Calculated properties

Within DFT-r2SCAN, orthorhombic BaMgLa₂O₅ in Immm, No. 71 is found to have a minimum optical phonon frequency ω_min at the Γ point (imaginary modes negative) of 15.04 cm^-1, an orientationally averaged electronic relative permittivity εr,∞ of 4.207 and a long-wavelength index of refraction (isotropic average) of 2.051.

trigonal CsAg₂ScP₂O₈ in P3̄m1, No. 164 was studied in DFT-r2SCAN, where its volume per atom equals 13.8 Å³/atom.

rhombohedral MgCN₂ in R3̄m, No. 166 was studied in DFT-PBEsol, where its average lattice thermal conductivity at 300 K equals 23.97 W m⁻¹ K⁻¹, its lattice contribution to the thermal conductivity normal to the c axis at 300 K equals 22.63 W m⁻¹ K⁻¹, its κph ∥ c at 300 K equals 26.65 W m⁻¹ K⁻¹ and its κl,avg (300 K, no isotope scattering) equals 24.71 W m⁻¹ K⁻¹.

trigonal KLiPdF₆ in P312, No. 149 was studied in DFT-r2SCAN, where its static k value equals 4.6.

TlAlS2 in I4/mcm was studied in DFT-r2SCAN, where its volume per atom equals 24.9 Å³/atom.

tetragonal KRb₃Ag₄Se₄ in I4mm, No. 107 was studied in DFT-HSE06, where its highest Gamma-point phonon wavenumber of the calculated cell equals 137.5 cm^-1 and its formation energy referenced to the P4/nmm phases of KAgSe and RbAgSe equals 1.899 meV/atom.

orthorhombic HfSn₃Zr₄O₂ in Fmmm, No. 69 was studied in DFT (LDA) (remark: doubtful: it includes the strain energy of another functional's geometry), where its enthalpy of formation equals -1.13 eV per atom.

tetragonal TiCo₄Al₃ in I4/mmm, No. 139 was studied in DFT-r2SCAN, where its net magnetic moment μ equals 0.17 μB/atom.

rhombohedral PdAu₂Zn₂ in R3̄m, No. 166 (P = 6 GPa) was studied in MS0, where its calculated E_gap equals 0.00 eV.

tetragonal Mg₄CuZn in I422, No. 97 was studied in r2SCAN+D4, where its volume per atom equals 18.4 Å³/atom.

trigonal RuIrPbO₆ in P312, No. 149 (P = 8 GPa) was studied in DFT-PBEsol, where its net magnetic moment μ equals 0.10 μB/atom.

tetragonal ZrNiGe in P4/nmm, No. 129 was studied in rSCAN, where its volume per atom equals 15.8 Å³/atom.